DFT results

formula	case	theory	remark	result
decomposition of surface-bound N2O to surface-bound NO and N on Mo(110) with 10.7 coadsorbed CO per nm²	cell cross-section 1.12 nm^2	harmonic transition-state theory on RPBE//rev-vdW-DF2	an adsorbed state may be short-lived; the barrier may be too high, as the path starts above the reactants' lowest state; the reactant is unbound in this method, so this means little	log10 of the forward rate constant in s⁻¹ at 200 °C 11.6; log10 of the forward rate constant in s⁻¹ at 300 °C 12.0; log10 of the forward rate constant in s⁻¹ at 400 °C 12.2
the reaction Ru(PhEt)(chd)* → Ru(cyclo[C(CH2CH2)CHCHCHCHCH])(chd)* + H* on Ru(10-15) precovered with 11.8 H per nm²	1.69 nm² cell, PhEt: ethylbenzene, chd: 1,3-cyclohexadiene	harmonic transition-state theory on optB88-vdW//rev-vdW-DF2	the same calculation in rev-vdW-DF2 missed its lab check on clean surfaces' barriers; an adsorbate's ring lies on the surface, and has nearly left its metal; may be too fast, as any rise to the separated fragments isn't counted	log10 of the forward rate constant in s⁻¹ at 200 °C 3.3; log10 of the forward rate constant in s⁻¹ at 300 °C 4.8; log10 of the forward rate constant in s⁻¹ at 400 °C 5.9
the reaction RuCl4* + AlH2* → AlH2Cl* + RuCl3* on Al/Ru-terminated RuAl(110)	-	harmonic transition-state theory on RPBE//rev-vdW-DF2	further bonds break past the saddle	base-10 logarithm of the per-site forward rate constant in s⁻¹ at 200 °C and unit coverages 2.2; base-10 logarithm of the per-site forward rate constant in s⁻¹ at 300 °C and unit coverages 4.0; base-10 logarithm of the per-site forward rate constant in s⁻¹ at 400 °C and unit coverages 5.3; lg(k_rev/s⁻¹) at 300 °C, site-normalised, unit coverages -2.8
reaction Rh(C2H4)(Cp)* → Rh(C2H4)* + (Cp)* on Rh(211)	-	harmonic transition-state theory on optB88-vdW//rev-vdW-DF2	the same calculation in rev-vdW-DF2 missed its lab check on barriers; an adsorbate's ring lies on the surface, and has nearly left its metal; no saddle, as the path falls straight to the products	log10 of the forward rate constant in s⁻¹ at 200 °C 12.5; log10 of the forward rate constant in s⁻¹ at 300 °C 12.6; log10 of the forward rate constant in s⁻¹ at 400 °C 12.6
reaction Ir(MeCp)(cod)* → Ir(cod)* + (MeCp)* on Ir(111) precovered with 3.7 NH per nm²	1.61 nm² cell, cod: 1,5-cyclooctadiene	harmonic transition-state theory on RPBE//rev-vdW-DF2	the layer has a lower arrangement that the search missed; the barrier may be too high, as the path starts above the reactants' lowest state; the search may have missed a lower arrangement of the layer; the saddle is mainly another motion than the bond's breaking; may be too fast, as any rise to the separated fragments isn't counted; the reactant is unbound in this method, so this means little	log10 of the forward rate constant in s⁻¹ at 200 °C -6.5; log10 of the forward rate constant in s⁻¹ at 300 °C -3.1; log10 of the forward rate constant in s⁻¹ at 400 °C -0.7
CHNH2* splitting into NH2* and CH* on the (110) facet of D0₂₃-ZrAl3, Al-terminated	-	harmonic transition-state theory on r2SCAN+rVV10//rev-vdW-DF2	the same calculation in rev-vdW-DF2 missed its lab check on barriers	log10 of the forward rate constant in s⁻¹ at 200 °C 6.0; log10 of the forward rate constant in s⁻¹ at 300 °C 7.4; log10 of the forward rate constant in s⁻¹ at 400 °C 8.3; lg(k_rev/s⁻¹) at 300 °C, site-normalised, unit coverages -10.5